- acid dissociation [Pt(NH₃)(H₂O)₃]²⁺ ⇌ [Pt(NH₃)(OH)(H₂O)₂]⁺ + H⁺ in water: ωB97M-V/SMD//B3LYP-D4 with 12 explicit outer waters (remark: this method missed its lab check; the method's mean absolute error on like measurements is 1.6 log units) pKa at 25 °C 3.2, standard Gibbs energy of reaction at 25 °C 18.2 kJ/mol
- the gas-phase reaction SbH2(NEtMe) → SbH3 + MeN=CHMe: ωB97M(2)//PBE0-D3(BJ) (remark: not checked against measurements) activation enthalpy at 298 K (one step) 266.2 kJ/mol